First-principles data

CaNdGa3O7 (P21); HSE06 (remark: 4f moments left out); net magnetization: 0.00 Bohr magnetons per atom
BaSrTeSe (R3m); HSE06+D3; net magnetization: 0.00 Bohr magnetons per atom
KZnF3 (P63/mmc); PBEsol; net magnetization: 0.00 Bohr magnetons per atom
La₁₀Al₂N₅ (P4/mmm); PBEsol; net magnetization: 0.00 Bohr magnetons per atom
AgZn2AlTe4 (I-42m); r²SCAN; net magnetization: 0.00 Bohr magnetons per atom
K₂Sc₆Se₆S₃ (P2/m); r²SCAN; net magnetization: 0.00 Bohr magnetons per atom
K3AgMg4(AsO4)4·4H2O (P1); HSE06; net magnetization: 0.00 Bohr magnetons per atom
Sr₂ZnIrO₆ (P2₁/c); r²SCAN; net magnetization: 0.00 Bohr magnetons per atom
ThMg₃₅B₇₂ (P6/mmm); r²SCAN; net magnetization: 0.00 Bohr magnetons per atom
LiZn₂BS₄ (Pmc2₁); HSE06; net magnetization: 0.00 Bohr magnetons per atom
Ta₃C₂ (Fddd); r²SCAN; net magnetization: 0.00 Bohr magnetons per atom
thallous oxide (Immm); r²SCAN; net magnetization: 0.00 Bohr magnetons per atom
Li₂MgSnSe₄ (I-42m); r2SCAN+rVV10; net magnetization: 0.00 Bohr magnetons per atom
Ta₈W₄AsS₂₃ (Cm); r²SCAN; net magnetization: 0.00 Bohr magnetons per atom
ScTiC (Pmmn); r²SCAN; net magnetization: 0.00 Bohr magnetons per atom
Li₂PdAl (F-43m); r²SCAN; net magnetization: 0.00 Bohr magnetons per atom
BaPdS (I4/mmm); r²SCAN; net magnetization: 0.00 Bohr magnetons per atom
strontium metaborate (Pbcn); r2SCAN+rVV10; net magnetization: 0.00 Bohr magnetons per atom
MoGaAl (Cmcm); HSE06; net magnetization: 0.00 Bohr magnetons per atom
CuPt₃AlSn₃Te₄ (P1); rev-vdW-DF2; net magnetization: 0.00 Bohr magnetons per atom
Zn₅Re₂N₈ (P-42m); r²SCAN; net magnetization: 0.00 Bohr magnetons per atom
GaAlS3 (P3c1); r2SCAN+rVV10; net magnetization: 0.00 Bohr magnetons per atom
NH₄Cd₂ClF₄ (Pnma); r²SCAN; net magnetization: 0.00 Bohr magnetons per atom
Na₂Pt₃P (P4₃32); r²SCAN; net magnetization: 0.00 Bohr magnetons per atom
AgCd₁₁Zn₄Te₁₅F (Cm); HSEsol; net magnetization: 0.00 Bohr magnetons per atom
Ba6BiAl(BO3)6 (R-3); r2SCAN+rVV10; net magnetization: 0.00 Bohr magnetons per atom
Mg₁₃Al₂O₁₆ (C2/m); r²SCAN; net magnetization: 0.00 Bohr magnetons per atom
Bi₄ThO₁₂ (P-31m); r2SCAN+rVV10; net magnetization: 0.00 Bohr magnetons per atom
Rh2Pd2Be3 (I4mm); LDA; net magnetization: 0.00 Bohr magnetons per atom
NiPt₃Sn₄ (P-3m1); PBEsol; net magnetization: 0.00 Bohr magnetons per atom
Ni5Al3Si5 (R3m); r²SCAN; net magnetization: 0.00 Bohr magnetons per atom
Co₂ZnB₂ (Pmmn); r²SCAN; net magnetization: 0.00 Bohr magnetons per atom